First-principles data

We ran r2SCAN shifted to the HSE06 gap on trigonal La3Zn3SbSi2O14 in P321, trigonal and found that its onset of direct absorption at 1 per μm is 5.62 eV, its calculated onset above band gap is 0.40 eV, its onset of direct absorption at 10 per μm is 6.30 eV, its direct absorption at 589 nm is 0.00 per μm and its efficiency of an ideal solar cell 0.5 μm thick by direct absorption is 0.0 %.

We ran r2SCAN shifted to the HSE06 gap on CaAgF3 in Cmmm and found that its onset of direct absorption at 1 per μm is 5.39 eV, its calculated onset above band gap is 1.80 eV, its onset of direct absorption at 10 per μm is 6.55 eV, its direct absorption at 589 nm is 0.00 per μm and its efficiency of an ideal solar cell 0.5 μm thick by direct absorption is 0.0 %.

When orthorhombic C12H8N2O4Zn in Fdd2, orthorhombic is calculated with r2SCAN+rVV10 shifted to the HSE06 gap, the onset of direct absorption at 1 per μm is 4.81 eV, the calculated onset above band gap is 0.08 eV, the onset of direct absorption at 10 per μm is 5.58 eV, the direct absorption at 589 nm is 0.00 per μm and the efficiency of an ideal solar cell 0.5 μm thick by direct absorption is 0.0 %.

When CsBi4F13 in I-4 is calculated with r2SCAN shifted to the HSE06 gap + SOC, the onset of direct absorption at 1 per μm is 5.93 eV, the calculated onset above band gap is 0.20 eV, the onset of direct absorption at 10 per μm is 6.02 eV, the direct absorption at 589 nm is 0.00 per μm and the efficiency of an ideal solar cell 0.5 μm thick by direct absorption is 0.0 %.

We ran r2SCAN+rVV10 shifted to the HSE06 gap on rhombohedral Na2TbInCl6 in R3, rhombohedral (remark: 4f levels left out) and found that its onset of direct absorption at 1 per μm is 4.60 eV, its calculated onset above band gap is 0.00 eV, its onset of direct absorption at 10 per μm is 4.72 eV, its direct absorption at 589 nm is 0.00 per μm and its efficiency of an ideal solar cell 0.5 μm thick by direct absorption is 0.0 %.

When tetragonal CsRbCdCl4 in I4mm, tetragonal is calculated with r2SCAN+rVV10 shifted to the HSE06 gap, the onset of direct absorption at 1 per μm is 5.10 eV, the calculated onset above band gap is 0.54 eV, the onset of direct absorption at 10 per μm is 5.60 eV, the direct absorption at 589 nm is 0.00 per μm and the efficiency of an ideal solar cell 0.5 μm thick by direct absorption is 0.0 %.

When monoclinic Na3DyY2S6 in C2/m, monoclinic is calculated with r2SCAN shifted to the HSE06 gap (remark: 4f levels left out), the onset of direct absorption at 1 per μm is 4.07 eV, the calculated onset above band gap is 0.83 eV, the onset of direct absorption at 10 per μm is 4.12 eV, the direct absorption at 589 nm is 0.00 per μm and the efficiency of an ideal solar cell 0.5 μm thick by direct absorption is 0.0 %.

We ran r2SCAN+rVV10 shifted to the HSE06 gap on triclinic C26H34Cl4NOPPd in P1, triclinic and found that its onset of direct absorption at 1 per μm is 3.67 eV, its calculated onset above band gap is 0.02 eV, its onset of direct absorption at 10 per μm is 3.97 eV, its direct absorption at 589 nm is 0.00 per μm and its efficiency of an ideal solar cell 0.5 μm thick by direct absorption is 0.4 %.

We ran r2SCAN+rVV10 shifted to the HSE06 gap on monoclinic C3H5F5O2S in P2_1/c, monoclinic and found that its onset of direct absorption at 1 per μm is 6.48 eV, its calculated onset above band gap is 0.05 eV, its onset of direct absorption at 10 per μm is 8.34 eV, its direct absorption at 589 nm is 0.00 per μm and its efficiency of an ideal solar cell 0.5 μm thick by direct absorption is 0.0 %.

We ran r2SCAN shifted to the HSE06 gap on tetragonal Li2AuPS4 in I-4, tetragonal and found that its onset of direct absorption at 1 per μm is 3.14 eV, its calculated onset above band gap is 0.07 eV, its onset of direct absorption at 10 per μm is 3.73 eV, its direct absorption at 589 nm is 0.00 per μm and its efficiency of an ideal solar cell 0.5 μm thick by direct absorption is 3.1 %.

We ran r2SCAN+U shifted to the HSE06 gap on monoclinic ZnCrP2O7 in P2_1/c, monoclinic and found that its onset of direct absorption at 1 per μm is 3.89 eV, its calculated onset above band gap is 0.05 eV, its onset of direct absorption at 10 per μm is 7.41 eV, its direct absorption at 589 nm is 0.00 per μm and its efficiency of an ideal solar cell 0.5 μm thick by direct absorption is 0.1 %.

We ran r2SCAN+rVV10 shifted to the HSE06 gap on CuGaIBr3 in P1 and found that its onset of direct absorption at 1 per μm is 3.34 eV, its calculated onset above band gap is 0.09 eV, its onset of direct absorption at 10 per μm is 3.74 eV, its direct absorption at 589 nm is 0.00 per μm and its efficiency of an ideal solar cell 0.5 μm thick by direct absorption is 2.1 %.